DFT results

compound; symmetry; theory; result
NbVPd14; P4/mmm, tetragonal; r²SCAN; "Nb 4d orbital occupancy per atom 3.9; occupied Nb 4d band center relative to the Fermi level -3.35 eV; V 3d orbital occupancy per atom 3.6; occupied V 3d band center relative to the Fermi level -2.12 eV; Pd 4d orbital occupancy per atom 9.3; occupied Pd 4d band center relative to the Fermi level -2.78 eV"
V12FeCo3; Pmmm, orthorhombic; r²SCAN; "V 3d orbital occupancy per atom 4.0; occupied V 3d band center relative to the Fermi level -1.87 eV; Fe 3d orbital occupancy per atom 6.8; occupied Fe 3d band center relative to the Fermi level -2.24 eV; Co 3d orbital occupancy per atom 7.8; occupied Co 3d band center relative to the Fermi level -2.29 eV"
C8H8ClNO6; P-1; r2SCAN+rVV10; "N 2p orbital occupancy per atom 3.5; N 2p-band center vs. VBM (occupied states) -6.43 eV; Cl 3p orbital occupancy per atom 1.4; Cl 3p-band center vs. VBM (occupied states) -7.40 eV"
BaCuBS3; C2/m; r²SCAN; "Ba 5p orbital occupancy per atom 6.0; Ba 5p-band center vs. VBM (occupied states) -12.57 eV; Cu 3d orbital occupancy per atom 9.7; Cu 3d-band center vs. VBM (occupied states) -1.79 eV; B 2p orbital occupancy per atom 2.3; S 3p orbital occupancy per atom 4.8"
La8Rh2Ir3; C2/m, monoclinic; r²SCAN; "Ir 5d orbital occupancy per atom 8.0; occupied Ir 5d band center relative to the Fermi level -2.79 eV"
CuCo2Se4; C2/m; r²SCAN; "Cu 3d orbital occupancy per atom 9.6; occupied Cu 3d band center relative to the Fermi level -2.80 eV; Co 3d orbital occupancy per atom 7.8; occupied Co 3d band center relative to the Fermi level -1.75 eV; Se 4p orbital occupancy per atom 4.5; occupied Se 4p band center relative to the Fermi level -3.85 eV"
Cu14AgGa; Amm2, orthorhombic; r²SCAN; "Ga 4p orbital occupancy per atom 2.9; occupied Ga 4p band center relative to the Fermi level -4.21 eV"
AuSnF; C2; r²SCAN; "Au 5d orbital occupancy per atom 9.7; occupied Au 5d band center relative to the Fermi level -5.09 eV; Sn 5s orbital occupancy per atom 1.6; occupied Sn 5s band center relative to the Fermi level -6.86 eV; Sn 5p orbital occupancy per atom 1.9; occupied Sn 5p band center relative to the Fermi level -4.50 eV"
Tl2YInBr6; R3, rhombohedral; r2SCAN+rVV10; "Tl 6s orbital occupancy per atom 2.0; Tl 6s-band center vs. VBM (occupied states) -4.14 eV; Tl 6p orbital occupancy per atom 0.7; Y 4d orbital occupancy per atom 1.7; In 5s orbital occupancy per atom 1.9; In 5s-band center vs. VBM (occupied states) -2.23 eV"
Li3Tb2ErSe6; C2/m; r²SCAN; "Tb 5d orbital occupancy per atom 1.8; Er 5d orbital occupancy per atom 1.8; Se 4p orbital occupancy per atom 4.9; Se 4p-band center vs. VBM (occupied states) -1.88 eV"
Cu3Au2Be2; C2/m, monoclinic; r²SCAN; "Cu 3d orbital occupancy per atom 9.7; occupied Cu 3d band center relative to the Fermi level -3.26 eV; Au 5d orbital occupancy per atom 9.6; occupied Au 5d band center relative to the Fermi level -5.45 eV"
K2CrO3(SO4); P21/c, monoclinic; r²SCAN; "K 3p orbital occupancy per atom 6.0; K 3p-band center vs. VBM (occupied states) -10.77 eV; Cr 3d orbital occupancy per atom 3.9; Cr 3d-band center vs. VBM (occupied states) -3.75 eV; S 3p orbital occupancy per atom 1.3; S 3p-band center vs. VBM (occupied states) -5.78 eV"
AcCu2Al; R-3m; r²SCAN; "Ac 6d orbital occupancy per atom 2.3; occupied Ac 6d band center relative to the Fermi level -2.28 eV; Ac 5f orbital occupancy per atom 0.4; occupied Ac 5f band center relative to the Fermi level -2.69 eV; Cu 3d orbital occupancy per atom 9.7; occupied Cu 3d band center relative to the Fermi level -3.44 eV"
Ni(HSeO3)2·4H2O; C2/c, monoclinic; r2SCAN+U+rVV10; "Ni 3d orbital occupancy per atom 8.2; Ni 3d-band center vs. VBM (occupied states) -1.80 eV; H 1s orbital occupancy per atom 0.4; H 1s-band center vs. VBM (occupied states) -7.01 eV; Se 4p orbital occupancy per atom 2.2; Se 4p-band center vs. VBM (occupied states) -4.83 eV"
Pu4Sb2AsN2; C2/m; r²SCAN; "Sb 5p orbital occupancy per atom 3.3; occupied Sb 5p band center relative to the Fermi level -1.71 eV; As 4s orbital occupancy per atom 1.3; occupied As 4s band center relative to the Fermi level -10.40 eV; As 4p orbital occupancy per atom 3.4; occupied As 4p band center relative to the Fermi level -2.36 eV"
YCo2Ga3; Cmcm, orthorhombic; r²SCAN; "Y 4d orbital occupancy per atom 2.1; occupied Y 4d band center relative to the Fermi level -2.47 eV; Co 3d orbital occupancy per atom 7.9; occupied Co 3d band center relative to the Fermi level -1.79 eV; Ga 4s orbital occupancy per atom 1.1; occupied Ga 4s band center relative to the Fermi level -7.03 eV"